{"formula": "perovskite-type BaZrO3 with 2 Gd and 1 vacancy, both on the Ba sublattice, per 8 formula units", "case": "lowest-energy atomic arrangement found, Pmm2 after optimization at zero stress", "xc": "HSE06 on r2SCAN+rVV10 geometries", "remark": "not checked against measurements; 4f levels left out", "calculated band gap [eV]": 5.08}
{"formula": "polar orthorhombic (Pca21) ZrO2 with Mg on 3.12% of the cation sites, compensating vacancies on 1.56% of the O sites and uncompensated vacancies on 3.12% of the O sites", "case": "stress-free, one quasi-random Zr31MgO61 cell, uniform polarization reversal with oxygen crossing the cation planes, through Pbcm", "xc": "HSE06 on r2SCAN+rVV10 geometries", "calculated band gap (at the transition state) [eV]": 1.80}
{"formula": "Hf0.25Zr0.75O2 + 12.5 at.% La (cation basis), orthorhombic Pbca, antipolar, with 3.12% of O sites empty to balance the dopant charge", "case": "fully relaxed, single Zr21Hf7La4O62 SQS", "xc": "HSE06 on r2SCAN+rVV10 geometries", "remark": "not checked against measurements", "calculated band gap (counting any defect levels) [eV]": 5.33}
{"formula": "Ga2SeTe2 monolayer, α-In2Se3 structure, selenium-gallium-tellurium-gallium-tellurium from the bottom", "case": "reversed polarity (4-fold metal at top), cell clamped to the polar one (4-fold metal at bottom)", "xc": "DFT-LDA", "remark": "not checked against measurements", "calculated band gap [eV]": 0.16}